Simulation summary

At the r²SCAN+rVV10//rev-vdW-DF2 level, the I-transfer step from adsorbed RuI2 to the Ru(0001) surface, RuI2* → RuI* + I* (remark: this method puts whole depositions too far uphill; a pose with a barely broken bond is lower) shows a reaction energy with each species adsorbed separately of -0.05 eV. According to r²SCAN+rVV10//rev-vdW-DF2, the reaction MoO2Cl2* + Si* → MoO2Cl* + SiCl* on Si-terminated hexagonal MoSi2(10-11) (remark: this method puts whole depositions too far uphill) has a reaction energy with each species adsorbed separately of -0.20 eV. At the r²SCAN+rVV10 level, the reaction Mo(CO)6 → Mo(CO)5* + CO at a full inhibitor layer of butylphosphonic acid (bound by BuPO3H2 + OH* → PC4H10O3* + H2O; 3.4 per nm²), less one molecule per cell, on amorphous SiO2 surface bearing 4.1 OH groups per nm² (1.45 nm² surface unit cell) (remark: not checked against measurements; one patch of a glass that a learned potential made; the slab has a lower form) shows a reaction energy with the products still adsorbed, referenced to the separated reactants of 0.94 eV and a reaction energy from the separated reactants to the separated products of 1.09 eV. According to rev-vdW-DF2//r²SCAN+rVV10, the reaction Cl* + H* → HCl(g) (recombinative desorption) at the two atoms of one dimer (Si-Cl and Si-H) on otherwise H-covered Si(001)-2×1, with one Ge atom in the nearest like top site that isn't bonded to the site (2.36 nm² cell) (remark: not checked against measurements) has a ΔE to the non-interacting products (reaction energy) of 2.82 eV.